Relaxed structures from a DFT study of Ca on B's site at the coherent twin boundary on (111) in BP (F-43m); a rotation twin

They can include metastable forms, forms that only their symmetry keeps from distorting, and reference structures, such as a clean host or a free molecule. Many lattices were held, and may come from another functional. Learned potentials proposed many of the starting structures, and made any amorphous part.

A periodic cell with the fault and a point defect at one site (167 B, 1 Ca and 168 P atoms, charge -1), relaxed in r2SCAN:
336
Lattice="9.6139 -5.5506 0 0 11.1011 0 0 0 36.678" pbc="T T T"
P 4.809 -2.773 1.928
P 8 -2.761 1.892
P 3.212 -0.006 1.934
P 6.421 0.004 1.923
P 1.601 2.785 1.934
P 4.858 2.804 1.858
P 8.03 2.777 1.922
P 0.004 5.552 1.928
P 3.214 5.558 1.923
P 6.42 5.565 1.922
P 1.609 8.309 1.893
P -0.001 11.1 1.938
B 3.262 1.883 2.483
B 6.411 -3.69 2.583
B 9.567 -3.68 2.559
B 4.817 -0.923 2.583
B 8.014 -0.922 2.583
B 6.441 1.851 2.568
B 1.609 4.632 2.583
B 8.012 4.626 2.589
B 4.823 4.652 2.568
B 0.01 7.397 2.583
B 3.209 7.401 2.583
B 1.597 10.126 2.56
P 4.058 2.341 4.21
P 9.304 -3.576 4.484
P 4.795 -0.934 4.55
P 1.59 4.618 4.549
P 1.558 9.858 4.487
P 7.987 -0.895 4.558
P 6.483 1.848 4.559
P 9.597 1.804 4.559
P 8.007 4.622 4.561
P 4.843 4.689 4.559
P 3.218 7.364 4.558
P 6.359 7.408 4.56
Ca 2.015 1.177 4.776
B 6.402 -1.847 5.208
B 9.559 -1.809 5.206
B 4.894 0.906 5.218
B 8.032 0.911 5.209
B 9.558 3.618 5.219
B 6.424 3.708 5.217
B 3.233 3.784 5.218
B 1.601 6.467 5.208
B 4.804 6.5 5.209
B 7.909 6.466 5.22
B 3.214 9.183 5.206
P 6.398 -1.852 7.174
P 9.606 -1.857 7.177
P 4.794 0.922 7.179
P 8.009 0.918 7.171
P 3.197 3.689 7.179
P 6.411 3.701 7.178
P 9.602 3.691 7.18
P 1.596 6.466 7.174
P 4.8 6.476 7.172
P 7.998 6.469 7.181
P 3.195 9.246 7.177
P 1.581 0.912 7.302
B 8.001 -2.779 7.831
B 6.403 -0.002 7.83
B 9.606 -0.009 7.835
B 4.805 2.773 7.829
B 8.007 2.765 7.838
B 3.2 5.545 7.83
B 6.399 5.55 7.838
B 1.594 8.318 7.831
B 4.796 8.322 7.835
B 3.197 -0.009 7.869
B 1.592 2.771 7.87
B 9.592 5.537 7.861
P 8.007 -2.78 9.82
P 3.212 -0.013 9.842
P 6.406 -0.004 9.819
P 9.609 -0.004 9.821
P 1.596 2.787 9.842
P 4.799 2.77 9.819
P 8.005 2.768 9.823
P 3.2 5.548 9.819
P 6.4 5.547 9.823
P 9.594 5.538 9.839
P 1.597 8.323 9.82
P 4.802 8.322 9.821
B 6.405 -1.855 10.479
B 9.605 -1.85 10.491
B 1.596 0.921 10.484
B 4.807 0.921 10.49
B 8.007 0.92 10.481
B 3.202 3.701 10.49
B 6.402 3.695 10.48
B 9.605 3.691 10.49
B 1.597 6.473 10.479
B 4.801 6.473 10.482
B 8 6.472 10.49
B 3.201 9.242 10.492
P 6.405 -1.853 12.438
P 9.605 -1.852 12.444
P 1.597 0.921 12.439
P 4.806 0.924 12.443
P 8.007 0.921 12.44
P 3.204 3.699 12.443
P 6.404 3.697 12.439
P 9.609 3.693 12.443
P 1.598 6.472 12.438
P 4.802 6.472 12.44
P 8.003 6.474 12.443
P 3.2 9.243 12.444
B 9.608 -3.703 13.095
B 4.803 -0.929 13.094
B 8.005 -0.928 13.098
B 3.201 1.847 13.094
B 6.407 1.848 13.097
B 9.61 1.844 13.097
B 1.598 4.622 13.094
B 4.804 4.623 13.097
B 8.007 4.622 13.094
B 3.2 7.395 13.098
B 6.403 7.399 13.097
B 1.598 10.171 13.095
P 9.61 -3.703 15.053
P 4.804 -0.928 15.053
P 8.007 -0.927 15.055
P 3.202 1.848 15.053
P 6.407 1.848 15.055
P 9.611 1.846 15.055
P 1.599 4.623 15.053
P 4.805 4.624 15.055
P 8.008 4.623 15.053
P 3.201 7.396 15.055
P 6.405 7.399 15.055
P 1.599 10.173 15.053
B 8.008 -2.778 15.708
B 3.201 -0.003 15.707
B 6.406 -0.002 15.709
B 9.611 -0.004 15.709
B 1.599 2.773 15.707
B 4.804 2.773 15.708
B 8.009 2.773 15.709
B 3.202 5.547 15.709
B 6.407 5.548 15.709
B 9.611 5.548 15.707
B 1.599 8.323 15.708
B 4.803 8.323 15.709
P 8.009 -2.777 17.667
P 3.203 -0.002 17.666
P 6.407 -0.002 17.667
P 9.612 -0.002 17.667
P 1.6 2.773 17.666
P 4.805 2.773 17.667
P 8.01 2.774 17.667
P 3.203 5.548 17.667
P 6.408 5.549 17.667
P 9.612 5.549 17.666
P 1.6 8.324 17.667
P 4.804 8.324 17.667
B 6.407 -1.852 18.321
B 9.612 -1.852 18.321
B 1.6 0.923 18.32
B 4.805 0.923 18.321
B 8.01 0.923 18.321
B 3.203 3.698 18.321
B 6.408 3.699 18.321
B 9.612 3.699 18.321
B 1.6 6.474 18.321
B 4.805 6.474 18.321
B 8.01 6.474 18.321
B 3.202 9.249 18.321
P 6.408 -1.851 20.28
P 9.613 -1.851 20.28
P 1.601 0.924 20.28
P 4.806 0.924 20.28
P 8.011 0.924 20.28
P 3.204 3.699 20.28
P 6.408 3.699 20.28
P 1.601 6.475 20.28
P 4.806 6.475 20.28
P 8.011 6.475 20.28
P -0.001 9.25 20.28
P 3.203 9.25 20.28
B 4.806 -0.926 20.933
B 8.011 -0.926 20.933
B -0.001 1.849 20.933
B 3.204 1.849 20.933
B 6.408 1.849 20.933
B 1.601 4.625 20.933
B 4.806 4.625 20.933
B 8.011 4.625 20.933
B -0.001 7.4 20.933
B 3.204 7.4 20.933
B 6.408 7.4 20.933
B 1.601 10.175 20.933
P 6.409 -3.7 22.893
P 1.603 -0.925 22.893
P 4.807 -0.925 22.892
P 8.012 -0.925 22.893
P 0 1.851 22.892
P 3.205 1.851 22.892
P 6.409 1.851 22.892
P 1.602 4.626 22.892
P 4.807 4.626 22.893
P 8.012 4.626 22.892
P 0 7.401 22.892
P 3.205 7.401 22.892
B 4.807 -2.775 23.546
B 8.012 -2.775 23.545
B 0 0 23.545
B 3.205 0 23.545
B 6.409 0 23.545
B 1.603 2.776 23.545
B 4.807 2.776 23.546
B 8.012 2.776 23.546
B 0 5.551 23.545
B 3.205 5.551 23.545
B 6.41 5.551 23.545
B 1.603 8.326 23.546
P 4.808 -2.774 25.504
P 8.013 -2.774 25.504
P 0.001 0.001 25.504
P 3.206 0.001 25.504
P 6.411 0.001 25.504
P 1.604 2.777 25.503
P 4.809 2.776 25.504
P 8.013 2.776 25.504
P 0.001 5.552 25.504
P 3.206 5.552 25.504
P 6.411 5.552 25.504
P 1.604 8.327 25.504
B 8.013 -4.624 26.158
B 3.206 -1.849 26.158
B 6.411 -1.849 26.158
B 1.604 0.926 26.157
B 4.809 0.926 26.158
B 8.013 0.926 26.158
B 0.001 3.701 26.158
B 3.206 3.702 26.158
B 6.411 3.702 26.158
B 1.604 6.477 26.158
B 4.808 6.477 26.158
B 0.002 9.252 26.158
P 8.014 -4.623 28.141
P 3.207 -1.848 28.141
P 6.412 -1.848 28.141
P 1.605 0.927 28.139
P 4.81 0.927 28.141
P 8.014 0.927 28.141
P 0.003 3.702 28.141
P 3.207 3.702 28.141
P 6.412 3.702 28.142
P 1.605 6.478 28.142
P 4.81 6.477 28.14
P 0.003 9.253 28.141
B 4.81 -2.774 28.798
B 8.015 -2.773 28.8
B 0.004 0.003 28.797
B 3.207 0.003 28.798
B 6.412 0.002 28.799
B 1.605 2.777 28.798
B 4.81 2.777 28.8
B 8.015 2.777 28.798
B 0.003 5.553 28.798
B 3.208 5.553 28.798
B 6.412 5.553 28.798
B 1.605 8.328 28.799
P 4.811 -2.773 30.755
P 8.016 -2.773 30.758
P 0.006 0.004 30.754
P 3.208 0.003 30.755
P 6.413 0.003 30.756
P 1.606 2.777 30.755
P 4.811 2.778 30.758
P 8.016 2.778 30.755
P 0.003 5.553 30.755
P 3.208 5.553 30.756
P 6.414 5.553 30.756
P 1.606 8.329 30.757
B 6.413 -3.698 31.409
B 1.607 -0.921 31.409
B 4.809 -0.922 31.404
B 8.016 -0.922 31.409
B 0.005 1.853 31.409
B 3.208 1.853 31.41
B 6.414 1.853 31.409
B 1.606 4.627 31.404
B 4.811 4.629 31.409
B 8.02 4.631 31.402
B 0.004 7.404 31.408
B 3.209 7.403 31.409
P 6.414 -3.696 33.369
P 1.608 -0.921 33.371
P 4.81 -0.921 33.362
P 8.015 -0.922 33.37
P 0.006 1.854 33.371
P 3.209 1.853 33.372
P 6.416 1.854 33.369
P 1.607 4.626 33.362
P 4.814 4.63 33.369
P 8.023 4.632 33.359
P 0.005 7.403 33.369
P 3.21 7.403 33.37
B 8.018 -4.622 34.02
B 3.211 -1.847 34.021
B 6.408 -1.844 34.014
B 1.607 0.928 34.028
B 4.812 0.926 34.02
B 8.017 0.928 34.023
B 0.006 3.704 34.021
B 3.207 3.705 34.02
B 6.427 3.711 34.007
B 1.607 6.472 34.014
B 4.812 6.479 34.023
B 0.007 9.255 34.02
P 8.017 -4.617 35.983
P 3.209 -1.85 35.984
P 6.405 -1.841 35.971
P 1.606 0.927 35.994
P 4.816 0.933 35.981
P 8.018 0.929 35.987
P 0.002 3.704 35.984
P 3.216 3.704 35.981
P 6.434 3.715 35.96
P 1.608 6.468 35.971
P 4.813 6.479 35.987
P 0.01 9.252 35.983
B 4.811 -2.771 36.639
B 7.998 -2.76 36.616
B 0.004 0.002 36.647
B 3.209 0.003 36.642
B 6.413 0.004 36.636
B 1.607 2.777 36.642
B 4.845 2.797 36.585
B 8.024 2.781 36.634
B 0.006 5.551 36.639
B 3.21 5.552 36.636
B 6.421 5.558 36.634
B 1.609 8.307 36.617

A periodic cell with the fault and a point defect at one site (167 B, 1 Ca and 168 P atoms, charge -1), relaxed in r2SCAN:
336
Lattice="9.6139 -5.5506 0 0 11.1011 0 0 0 36.678" pbc="T T T"
P 4.809 -2.766 1.909
P 8.017 -2.769 1.917
P 0.008 0.005 1.926
P 3.217 0.009 1.912
P 6.419 0.006 1.922
P 1.617 2.782 1.912
P 4.836 2.792 1.893
P 8.025 2.779 1.916
P 0.009 5.546 1.908
P 3.215 5.556 1.922
P 6.419 5.56 1.916
P 1.611 8.327 1.916
B 3.246 1.874 2.512
B 6.404 -3.685 2.556
B 1.613 -0.922 2.571
B 4.815 -0.919 2.57
B 8.021 -0.922 2.574
B 0.008 1.859 2.572
B 6.426 1.859 2.567
B 1.611 4.629 2.57
B 4.823 4.635 2.568
B 8.018 4.629 2.577
B 0.01 7.386 2.553
B 3.213 7.407 2.574
P 6.405 -3.687 4.512
P 9.608 -3.695 4.536
P 4.82 -0.919 4.535
P 8.019 -0.923 4.541
P 3.244 1.873 4.461
P 6.43 1.856 4.533
P 1.613 4.634 4.536
P 4.822 4.64 4.534
P 8.017 4.63 4.541
P 0.009 7.387 4.507
P 3.211 7.406 4.541
P 1.603 10.168 4.535
B 1.628 0.94 5.079
B 7.982 -4.606 5.168
B 3.212 -1.843 5.192
B 6.415 -1.846 5.194
B 4.837 0.929 5.174
B 8.026 0.924 5.194
B 0.01 3.703 5.194
B 3.222 3.725 5.175
B 6.417 3.705 5.199
B 9.613 3.66 5.16
B 1.61 6.479 5.194
B 4.815 6.489 5.195
P 2.421 1.402 6.778
P 9.586 3.532 7.093
P 7.886 6.534 7.108
P 9.609 -1.853 7.161
P 6.403 -1.823 7.167
P 4.892 0.931 7.162
P 8.02 0.901 7.169
P 6.421 3.709 7.172
P 3.248 3.77 7.164
P 1.626 6.457 7.167
P 4.797 6.496 7.169
P 3.199 9.251 7.159
B 4.81 -2.761 7.819
B 7.974 -2.757 7.81
B 3.311 -0.004 7.818
B 6.451 -0.004 7.822
B 7.995 2.728 7.823
B 4.829 2.79 7.825
B 1.644 2.867 7.821
B 0.015 5.547 7.819
B 3.226 5.589 7.823
B 6.375 5.564 7.822
B 1.597 8.286 7.808
Ca 0.611 0.299 7.95
P 7.986 -2.785 9.813
P 3.189 -0.005 9.813
P 6.398 -0.01 9.812
P 9.599 -0.008 9.812
P 1.587 2.765 9.813
P 4.802 2.776 9.812
P 7.998 2.756 9.818
P 3.19 5.548 9.813
P 6.384 5.552 9.818
P 1.579 8.313 9.812
P 4.792 8.32 9.812
P 9.516 5.504 10.281
B 6.39 -1.857 10.482
B 9.593 -1.859 10.471
B 1.584 0.918 10.541
B 4.792 0.926 10.475
B 7.993 0.913 10.484
B 3.194 3.69 10.475
B 6.399 3.697 10.479
B 1.585 6.466 10.481
B 4.785 6.469 10.484
B 3.185 9.24 10.47
B 9.587 3.617 10.566
B 7.919 6.502 10.571
P 6.387 -1.859 12.449
P 9.596 -1.86 12.438
P 4.79 0.92 12.442
P 7.997 0.911 12.449
P 3.19 3.69 12.443
P 6.394 3.693 12.442
P 1.583 6.463 12.448
P 4.786 6.472 12.45
P 3.186 9.242 12.438
P 1.606 0.929 12.475
P 9.594 3.639 12.496
P 7.946 6.493 12.5
B 9.59 -3.705 13.105
B 4.787 -0.931 13.095
B 7.992 -0.937 13.099
B 3.2 1.849 13.125
B 6.394 1.841 13.096
B 9.596 1.81 13.146
B 1.586 4.614 13.095
B 4.79 4.618 13.096
B 7.989 4.614 13.111
B 3.183 7.392 13.098
B 6.363 7.408 13.148
B 1.586 10.16 13.104
P 9.597 -3.706 15.064
P 4.788 -0.932 15.06
P 7.996 -0.936 15.062
P 3.198 1.847 15.075
P 6.394 1.842 15.06
P 9.597 1.823 15.087
P 1.586 4.615 15.06
P 4.791 4.617 15.06
P 7.992 4.615 15.067
P 3.186 7.394 15.062
P 6.376 7.402 15.088
P 1.587 10.166 15.063
B 7.992 -2.783 15.722
B 3.19 -0.007 15.719
B 6.393 -0.009 15.714
B 9.598 -0.02 15.731
B 1.588 2.767 15.719
B 4.796 2.77 15.724
B 7.995 2.763 15.722
B 3.188 5.542 15.714
B 6.39 5.544 15.722
B 9.598 5.542 15.715
B 1.585 8.315 15.721
B 4.78 8.324 15.732
P 7.997 -2.782 17.68
P 3.191 -0.007 17.678
P 6.395 -0.007 17.675
P 9.6 -0.015 17.685
P 1.589 2.768 17.678
P 4.797 2.77 17.68
P 7.996 2.767 17.679
P 3.19 5.543 17.675
P 6.393 5.543 17.68
P 9.6 5.544 17.675
P 1.588 8.319 17.679
P 4.786 8.323 17.685
B 6.394 -1.856 18.332
B 9.6 -1.861 18.338
B 1.589 0.918 18.33
B 4.794 0.918 18.33
B 7.998 0.916 18.332
B 3.192 3.694 18.33
B 6.397 3.694 18.336
B 9.6 3.693 18.33
B 1.589 6.467 18.332
B 4.791 6.47 18.332
B 7.997 6.468 18.331
B 3.188 9.246 18.338
P 6.398 -1.855 20.29
P 9.603 -1.858 20.293
P 1.591 0.92 20.29
P 4.796 0.92 20.289
P 8 0.919 20.29
P 3.194 3.695 20.289
P 6.399 3.695 20.292
P 9.602 3.695 20.29
P 1.592 6.47 20.29
P 4.795 6.47 20.29
P 8 6.47 20.29
P 3.192 9.247 20.294
B 9.603 -3.707 20.945
B 4.796 -0.93 20.944
B 8.001 -0.931 20.944
B 3.194 1.845 20.942
B 6.399 1.845 20.944
B 9.603 1.845 20.942
B 1.592 4.62 20.944
B 4.796 4.62 20.944
B 8.001 4.62 20.944
B 3.193 7.396 20.944
B 6.398 7.396 20.942
B 1.59 10.171 20.945
P 9.605 -3.705 22.902
P 4.799 -0.928 22.902
P 8.003 -0.929 22.902
P 3.196 1.846 22.901
P 6.401 1.846 22.902
P 9.605 1.846 22.901
P 1.594 4.622 22.902
P 4.798 4.622 22.902
P 8.003 4.622 22.902
P 3.196 7.397 22.902
P 6.401 7.397 22.901
P 1.593 10.173 22.903
B 8.003 -2.779 23.554
B 3.196 -0.003 23.554
B 6.401 -0.004 23.555
B 9.606 -0.004 23.554
B 1.594 2.771 23.554
B 4.799 2.772 23.554
B 8.004 2.772 23.554
B 3.197 5.547 23.555
B 6.401 5.547 23.554
B 9.606 5.547 23.556
B 1.594 8.322 23.554
B 4.799 8.322 23.554
P 8.006 -2.778 25.511
P 3.199 -0.002 25.511
P 6.404 -0.002 25.512
P 9.608 -0.002 25.511
P 1.597 2.773 25.511
P 4.801 2.773 25.511
P 8.006 2.773 25.511
P 3.199 5.548 25.512
P 6.404 5.548 25.511
P 9.608 5.548 25.512
P 1.597 8.323 25.512
P 4.802 8.323 25.511
B 6.404 -1.852 26.165
B 9.609 -1.852 26.165
B 1.598 0.923 26.165
B 4.802 0.923 26.165
B 8.007 0.923 26.165
B 3.2 3.698 26.165
B 6.404 3.698 26.165
B 9.609 3.698 26.166
B 1.597 6.474 26.165
B 4.802 6.474 26.165
B 8.006 6.474 26.165
B 3.2 9.249 26.165
P 6.407 -1.851 28.147
P 9.612 -1.851 28.147
P 1.601 0.925 28.147
P 4.805 0.924 28.147
P 8.01 0.924 28.147
P 3.203 3.7 28.147
P 6.407 3.7 28.147
P 9.612 3.7 28.147
P 1.601 6.475 28.147
P 4.805 6.475 28.147
P 8.01 6.475 28.147
P 3.203 9.25 28.147
B 4.806 -2.776 28.804
B 8.01 -2.776 28.804
B -0.001 0 28.803
B 3.203 0 28.804
B 6.408 0 28.804
B 9.613 0 28.804
B 1.601 2.775 28.804
B 4.806 2.775 28.804
B 8.01 2.775 28.804
B 3.204 5.55 28.804
B 6.408 5.55 28.804
B 1.601 8.326 28.804
P 4.808 -2.774 30.761
P 8.013 -2.774 30.761
P 0.002 0.001 30.759
P 3.206 0.001 30.761
P 6.411 0.001 30.76
P 1.604 2.776 30.761
P 4.808 2.776 30.761
P 8.013 2.776 30.761
P 0.001 5.552 30.761
P 3.206 5.552 30.76
P 6.411 5.552 30.76
P 1.604 8.327 30.761
B 6.411 -3.699 31.412
B 1.604 -0.923 31.411
B 4.809 -0.924 31.412
B 8.013 -0.924 31.411
B 0.002 1.851 31.411
B 3.207 1.852 31.413
B 6.411 1.851 31.412
B 1.605 4.627 31.412
B 4.809 4.627 31.411
B 8.015 4.628 31.41
B 0.002 7.402 31.413
B 3.207 7.402 31.412
P 6.414 -3.698 33.372
P 1.606 -0.922 33.37
P 4.811 -0.922 33.371
P 8.015 -0.923 33.37
P 0.005 1.852 33.37
P 3.209 1.853 33.373
P 6.414 1.853 33.37
P 1.607 4.628 33.371
P 4.812 4.629 33.37
P 8.019 4.629 33.368
P 0.004 7.403 33.372
P 3.209 7.403 33.37
B 8.018 -4.622 34.023
B 3.208 -1.848 34.019
B 6.414 -1.847 34.023
B 1.607 0.928 34.024
B 4.813 0.928 34.023
B 8.016 0.928 34.023
B 0.004 3.702 34.019
B 3.21 3.704 34.023
B 6.418 3.706 34.016
B 1.607 6.478 34.023
B 4.812 6.479 34.023
B 0.006 9.254 34.023
P 8.019 -4.621 35.984
P 3.21 -1.846 35.977
P 6.415 -1.846 35.983
P 1.609 0.929 35.985
P 4.816 0.93 35.983
P 8.019 0.928 35.983
P 0.006 3.703 35.976
P 3.214 3.706 35.982
P 6.423 3.709 35.972
P 1.609 6.478 35.983
P 4.813 6.48 35.983
P 0.008 9.256 35.984
B 4.809 -2.769 36.629
B 8.018 -2.77 36.634
B 0.007 0.004 36.64
B 3.213 0.001 36.632
B 6.417 0.004 36.637
B 1.608 2.782 36.632
B 4.828 2.788 36.62
B 8.021 2.78 36.633
B 0.007 5.548 36.628
B 3.212 5.555 36.637
B 6.418 5.556 36.633
B 1.611 8.329 36.633

A periodic cell with the fault and a point defect at one site (167 B, 1 Ca and 168 P atoms, charge -1), relaxed in r2SCAN:
336
Lattice="9.6139 -5.5506 0 0 11.1011 0 0 0 36.678" pbc="T T T"
P 9.612 -5.547 1.918
P 4.791 -2.764 1.897
P 8.004 -2.769 1.909
P 3.207 0.008 1.91
P 6.408 0.004 1.918
P 9.612 -0.004 1.907
P 1.606 2.782 1.909
P 4.82 2.788 1.896
P 8.012 2.776 1.912
P 3.203 5.555 1.918
P 6.404 5.559 1.911
P 1.599 8.326 1.912
B 6.383 -3.681 2.534
B 3.229 1.87 2.532
B 9.612 -3.69 2.56
B 1.605 -0.924 2.565
B 4.803 -0.919 2.568
B 8.01 -0.923 2.569
B 9.612 1.838 2.553
B 6.411 1.855 2.568
B 1.601 4.628 2.569
B 4.808 4.631 2.567
B 8.006 4.627 2.565
B 3.2 7.406 2.568
P 6.386 -3.683 4.48
P 1.603 -0.923 4.525
P 4.805 -0.919 4.534
P 8.01 -0.923 4.535
P -0.001 1.855 4.517
P 3.229 1.868 4.477
P 6.412 1.854 4.535
P 1.602 4.628 4.535
P 4.808 4.631 4.534
P 8.01 4.627 4.526
P -0.001 7.395 4.508
P 3.2 7.404 4.535
B 7.969 -4.601 5.099
B 1.645 0.951 5.092
B 3.203 -1.846 5.19
B 6.404 -1.845 5.185
B 4.811 0.931 5.185
B 8.014 0.925 5.189
B -0.001 3.7 5.186
B 3.208 3.706 5.184
B 6.409 3.704 5.19
B 1.599 6.476 5.19
B 4.802 6.482 5.185
B -0.001 9.23 5.155
P 1.849 1.049 6.984
P 7.776 6.591 6.996
P -0.001 9.11 7.087
P 6.391 -1.82 7.161
P 4.847 0.929 7.162
P 8.004 0.901 7.162
P 0 3.694 7.154
P 3.223 3.731 7.161
P 6.412 3.699 7.158
P 1.61 6.451 7.162
P 4.768 6.479 7.162
P 3.202 9.249 7.158
B 4.804 -2.773 7.812
B 7.971 -2.743 7.792
B 3.266 0.009 7.797
B 6.417 0.005 7.811
B 8.005 2.732 7.803
B 1.643 2.808 7.791
B 4.81 2.778 7.812
B 0 5.543 7.812
B 3.199 5.556 7.811
B 6.348 5.56 7.798
B 1.609 8.282 7.802
Ca 0.017 0.201 8.433
P 8.006 -2.781 9.804
P 3.206 -0.001 9.805
P 6.41 -0.006 9.808
P 1.608 2.769 9.804
P 4.812 2.771 9.806
P 8.013 2.761 9.803
P 0 5.543 9.806
P 3.205 5.545 9.808
P 6.408 5.549 9.804
P 1.602 8.312 9.804
P 4.803 8.322 9.806
B 6.403 -1.858 10.476
B 4.809 0.923 10.477
B 8.013 0.915 10.479
B 0.001 3.693 10.469
B 3.212 3.693 10.476
B 6.414 3.695 10.471
B 1.602 6.465 10.479
B 4.806 6.473 10.477
B 0.001 9.159 10.543
B 3.202 9.246 10.471
B 1.667 0.955 10.562
B 7.947 6.506 10.559
P 9.613 5.527 10.852
P 6.404 -1.856 12.447
P 4.811 0.924 12.447
P 8.015 0.912 12.448
P 0.001 3.696 12.441
P 3.211 3.694 12.447
P 6.408 3.692 12.442
P 1.601 6.463 12.448
P 4.804 6.474 12.447
P 3.208 9.243 12.442
P 1.651 0.945 12.515
P 7.964 6.496 12.513
P 0.001 9.184 12.507
B 4.807 -0.927 13.096
B 8.009 -0.935 13.096
B 6.414 1.842 13.096
B 0 1.861 13.124
B 1.607 4.616 13.096
B 4.808 4.623 13.096
B 7.997 4.608 13.124
B 3.201 7.392 13.096
B 1.618 10.158 13.124
B 3.242 1.865 13.151
B 0.001 7.349 13.152
B 6.373 7.416 13.15
P 4.806 -0.929 15.063
P 8.012 -0.934 15.063
P 6.412 1.845 15.063
P 0 1.852 15.076
P 3.223 1.855 15.091
P 1.604 4.617 15.063
P 4.809 4.621 15.063
P 8.005 4.615 15.075
P 0.001 7.373 15.092
P 3.203 7.395 15.063
P 6.392 7.405 15.091
P 1.61 10.165 15.076
B 8.007 -2.779 15.728
B 3.21 -0.003 15.727
B 6.41 -0.006 15.717
B 1.608 2.772 15.727
B 4.819 2.776 15.735
B 8.013 2.763 15.727
B 0.001 5.532 15.735
B 3.205 5.545 15.717
B 6.405 5.548 15.727
B 1.602 8.314 15.728
B 4.797 8.326 15.735
B 0.001 11.095 15.718
P 8.01 -2.778 17.684
P 3.208 -0.003 17.684
P 6.41 -0.004 17.678
P 1.605 2.773 17.684
P 4.815 2.775 17.688
P 8.012 2.768 17.684
P 0.001 5.538 17.689
P 3.205 5.546 17.678
P 6.407 5.547 17.684
P 1.603 8.319 17.685
P 4.8 8.326 17.688
P 0.001 11.097 17.678
B 6.407 -1.853 18.336
B 1.603 0.921 18.334
B 4.81 0.923 18.336
B 8.012 0.918 18.336
B 0.001 3.692 18.342
B 3.208 3.698 18.336
B 6.413 3.698 18.342
B 1.603 6.469 18.336
B 4.805 6.473 18.336
B 8.011 6.472 18.334
B 0 9.247 18.334
B 3.202 9.249 18.342
P 6.409 -1.852 20.293
P 1.603 0.923 20.293
P 4.809 0.923 20.293
P 8.012 0.921 20.294
P 0.001 3.696 20.297
P 3.206 3.699 20.293
P 6.412 3.699 20.297
P 1.603 6.472 20.294
P 4.806 6.474 20.293
P 8.012 6.473 20.293
P 0.001 9.249 20.292
P 3.204 9.25 20.297
B 4.807 -0.927 20.947
B 8.012 -0.928 20.947
B 0.001 1.847 20.947
B 3.206 1.848 20.945
B 6.411 1.848 20.947
B 1.603 4.623 20.947
B 4.808 4.624 20.947
B 8.013 4.624 20.947
B 0 7.398 20.945
B 3.204 7.399 20.947
B 6.409 7.399 20.945
B 1.602 10.174 20.947
P 6.41 -3.701 22.903
P 1.603 -0.925 22.905
P 4.808 -0.925 22.904
P 8.012 -0.926 22.904
P 0.001 1.849 22.904
P 3.206 1.85 22.903
P 6.41 1.849 22.904
P 1.604 4.625 22.904
P 4.808 4.625 22.904
P 8.013 4.625 22.904
P 0.001 7.4 22.904
P 3.205 7.4 22.904
B 4.807 -2.776 23.556
B 8.012 -2.776 23.556
B 0.001 -0.001 23.558
B 3.205 0 23.556
B 6.41 0 23.557
B 1.603 2.775 23.556
B 4.808 2.775 23.556
B 8.012 2.775 23.556
B 0.001 5.55 23.556
B 3.205 5.55 23.557
B 6.41 5.55 23.556
B 1.603 8.325 23.556
P 4.808 -2.774 25.512
P 8.012 -2.775 25.513
P 0.001 0.001 25.513
P 3.206 0.001 25.513
P 6.41 0.001 25.513
P 1.604 2.776 25.513
P 4.808 2.776 25.512
P 8.013 2.776 25.513
P 0.001 5.551 25.513
P 3.206 5.551 25.513
P 6.41 5.552 25.513
P 1.603 8.326 25.513
B 8.012 -4.625 26.166
B 3.205 -1.849 26.166
B 6.41 -1.849 26.166
B 1.603 0.926 26.166
B 4.808 0.926 26.166
B 8.012 0.926 26.166
B 0.001 3.701 26.166
B 3.205 3.701 26.166
B 6.41 3.701 26.166
B 1.603 6.476 26.166
B 4.808 6.477 26.166
B 0.001 9.252 26.166
P 8.012 -4.624 28.147
P 3.205 -1.849 28.147
P 6.409 -1.849 28.147
P 1.603 0.927 28.147
P 4.807 0.927 28.147
P 8.012 0.927 28.147
P 0 3.702 28.148
P 3.205 3.702 28.147
P 6.41 3.702 28.147
P 1.603 6.477 28.147
P 4.807 6.477 28.147
P 0 9.253 28.147
B 4.807 -2.773 28.804
B 8.012 -2.773 28.804
B 0 0.002 28.803
B 3.205 0.002 28.804
B 6.409 0.002 28.804
B 1.603 2.777 28.804
B 4.807 2.777 28.804
B 8.012 2.777 28.804
B 0 5.552 28.804
B 3.205 5.552 28.804
B 6.41 5.553 28.804
B 1.602 8.328 28.804
P 4.806 -2.773 30.76
P 8.011 -2.773 30.76
P -0.001 0.002 30.758
P 3.204 0.002 30.76
P 6.408 0.002 30.759
P 1.602 2.777 30.76
P 4.806 2.777 30.76
P 8.011 2.777 30.76
P -0.001 5.552 30.76
P 3.204 5.553 30.759
P 6.409 5.553 30.76
P 1.601 8.328 30.76
B 6.408 -3.698 31.411
B 1.601 -0.922 31.41
B 4.806 -0.923 31.41
B 8.01 -0.923 31.41
B -0.001 1.852 31.41
B 3.204 1.853 31.411
B 6.409 1.852 31.41
B 1.602 4.628 31.41
B 4.806 4.628 31.41
B 8.012 4.628 31.41
B -0.001 7.403 31.411
B 3.204 7.403 31.41
P 6.407 -3.698 33.37
P 9.612 -3.698 33.369
P 1.599 -0.922 33.368
P 4.805 -0.922 33.368
P 8.009 -0.923 33.369
P 3.203 1.853 33.37
P 6.408 1.853 33.368
P 9.612 1.852 33.371
P 1.601 4.628 33.368
P 4.806 4.628 33.368
P 8.012 4.629 33.367
P 3.202 7.403 33.368
B 8.01 -4.623 34.021
B 3.2 -1.846 34.016
B 6.407 -1.847 34.02
B 9.612 -1.849 34.017
B 1.601 0.928 34.021
B 4.806 0.928 34.02
B 8.01 0.927 34.021
B 3.204 3.704 34.02
B 6.411 3.704 34.016
B 9.612 3.703 34.021
B 1.601 6.477 34.021
B 4.804 6.479 34.02
P 8.009 -4.622 35.982
P 3.198 -1.845 35.972
P 6.405 -1.846 35.979
P 9.612 -1.849 35.975
P 1.6 0.929 35.982
P 4.807 0.93 35.979
P 8.01 0.926 35.98
P 3.205 3.705 35.979
P 6.412 3.706 35.972
P 9.612 3.703 35.981
P 1.6 6.477 35.98
P 4.803 6.48 35.979
B 9.612 -5.547 36.635
B 4.795 -2.767 36.621
B 8.009 -2.77 36.629
B 3.204 0.003 36.629
B 6.407 0.003 36.634
B 9.612 -0.003 36.627
B 1.601 2.781 36.629
B 4.815 2.784 36.62
B 8.01 2.777 36.63
B 3.203 5.554 36.634
B 6.406 5.554 36.629
B 1.6 8.328 36.63
